Computed values

At the DFT (PBEsol) level, polar orthorhombic (Pca21) Hf0.75Zr0.25O2 with Si on 3.12% of the cation sites (stress-free, one quasi-random Hf23Zr8SiO64 cell, single domain, axis 1 the long one and 3 along the polarization as counted from fluorite) (remark: not checked against measurements) shows a piezoelectric modulus e33 of -1.53 C/m², a piezoelectric modulus e31 of -1.97 C/m², a piezoelectric modulus e32 of -1.54 C/m², a piezoelectric modulus e15 of -0.41 C/m² and a piezoelectric modulus e24 of 0.82 C/m².

At the DFT-LDA level, polar orthorhombic (Pca21) ZrO2 with Sc on 12.5% of the cation sites and Mo on 6.25% of the cation sites (stress-free, one quasi-random Zr26Sc4Mo2O64 cell, single domain, axis 1 the long one and 3 along the polarization as counted from fluorite) (remark: not checked against measurements) shows a piezoelectric modulus e33 of -2.00 C/m², a piezoelectric modulus e31 of -1.83 C/m², a piezoelectric modulus e32 of -2.00 C/m², a piezoelectric modulus e15 of -0.33 C/m² and a piezoelectric modulus e24 of 0.77 C/m².

At the DFT (PBEsol) level, polar orthorhombic Hf0.5Zr0.5O2 (space group Pca2_1) with 3.12% of the cations replaced by Si and 3.12% by Ce (stress-free, one quasi-random Hf15Zr15SiCeO64 cell, single domain, axis 1 the long one and 3 along the polarization as counted from fluorite) (remark: not checked against measurements) shows a piezoelectric modulus e33 of -1.29 C/m², a piezoelectric modulus e31 of -1.41 C/m², a piezoelectric modulus e32 of -1.54 C/m², a piezoelectric modulus e15 of -0.15 C/m² and a piezoelectric modulus e24 of 0.78 C/m².

At the DFT-LDA level, polar orthorhombic HfO2 (space group Pca2_1) with 6.25% of the cations replaced by Sr and 12.5% by Nb (stress-free, one quasi-random Hf26Nb4Sr2O64 cell, single domain, axis 1 the long one and 3 along the polarization as counted from fluorite) (remark: not checked against measurements) shows a piezoelectric modulus e33 of -1.17 C/m², a piezoelectric modulus e31 of -1.59 C/m², a piezoelectric modulus e32 of -1.59 C/m², a piezoelectric modulus e15 of -0.07 C/m² and a piezoelectric modulus e24 of 0.90 C/m².

At the r2SCAN+rVV10 level, La,H-codoped polar orthorhombic HfO2 (Pca2₁) with La on 3.12% of cation sites and H on 1.56% of anion sites (stress-free, one quasi-random Hf31LaO63H cell, single domain, axis 1 the long one and 3 along the polarization as counted from fluorite) (remark: not checked against measurements) shows a piezoelectric modulus e33 of -1.42 C/m², a piezoelectric modulus e31 of -1.60 C/m², a piezoelectric modulus e32 of -1.44 C/m², a piezoelectric modulus e15 of -0.25 C/m² and a piezoelectric modulus e24 of 0.59 C/m².

According to r2SCAN+rVV10, wz-ZnO:Na,In with 16.7% Na and 16.7% In as percentages of all cation sites (stress-free, one quasi-random Zn32Na8In8O48 cell, single domain) (remark: not checked against measurements; the gap is narrow, which makes responses unsure) has a piezoelectric modulus e33 of 1.73 C/m², a piezoelectric modulus e31 of -0.66 C/m², a piezoelectric modulus e15 of -0.56 C/m² and a clamped-film piezoelectric coefficient e31,f of -1.88 C/m².

According to HSE06 hybrid DFT, polar orthorhombic (Pca21) ZrO2 with Sc on 3.12% of the cation sites and H on 1.56% of the anion sites (stress-free, one quasi-random Zr31ScO63H cell, single domain, axis 1 the long one and 3 along the polarization as counted from fluorite) (remark: not checked against measurements) has a piezoelectric modulus e33 of -1.31 C/m², a piezoelectric modulus e31 of -1.91 C/m², a piezoelectric modulus e32 of -1.73 C/m², a piezoelectric modulus e15 of -0.32 C/m² and a piezoelectric modulus e24 of 0.60 C/m².